r²SCAN predicts that interstitial H in amorphous In-Sn-Zn oxide (In:Sn:Zn = 3:1:2) (145-atom sample no. 5) (remark: a learned potential made the glass; not checked against measurements; the RPA puts such levels lower in energy) has a transition level below conduction band (+1/-1, between each charge's most stable site, counting only the hydride at -1) of -1.45 eV.